DFT results

* MgAgEu₂ [Amm2, No. 38]: r²SCAN (remark: doubtful: it relaxed to a cell whose proportions differ from the given one's by over 8%) net spin moment 3.82 μ_B/atom
* zinc-blende ZnS [F4̄3m, No. 216], +3% [110] uniaxial strain, lateral dimensions fixed: WC calculated direct band gap 1.791 eV [measured: unstrained ZnS (sphalerite, F-43m): band gap 3.6 eV]
* Cd₄As₅P₃ [P2, No. 3]: PBEsol electron effective mass m* 0.23 m_e
* Sn₂STe [R3̄m, No. 166], under an applied pressure of 2 GPa: r²SCAN+rVV10 atomic volume 26.7 Å^3/atom
* AlGa₂InAs₄ [Pmm2, No. 25], ε_biax = -0.8% in the (001) plane: PET-OMAD-S (machine-learned potential) (remark: without LO-TO splitting) highest phonon wavenumber at q = 0 (without LO–TO splitting) 364 cm-1
* MgSnF6 [Fm-3m]: MS0 (remark: doubtful) hole effective mass (harmonic mean over directions) 2.844 m_e
* AgLaOS [P4/nmm, No. 129]: PBE0 calculated band-gap energy 3.12 eV
* Ca₂RbCl₅ [Immm, No. 71]: r²SCAN+D3(BJ) (remark: without LO-TO splitting) highest phonon wavenumber at q = 0 (without LO–TO splitting) 266 cm-1
* TiPbSc₂O₆ [R3, No. 146], ε_biax = +1.2% in the (0001) plane: PBEsol static dielectric constant ε_0 33.4
* Ag2CdSiSe4 [I-42m], +0.5% uniaxial strain along [001]: r²SCAN atomic volume 25.7 Å^3/atom
* MoLi₃O₃F₃ [R3, No. 146], ε_biax = +2% in the (0001) plane, all other strains zero: PBEsol static dielectric constant ε_0 12.1
* corundum-type In₂O₃, ε_biax = +1.5% in the (112̄0) plane: DD-RSH-CAM+SOC calculated band-gap energy 3.62 eV [measured: unstrained In2O3 (corundum (α), R-3c): optical gap 3.7 eV]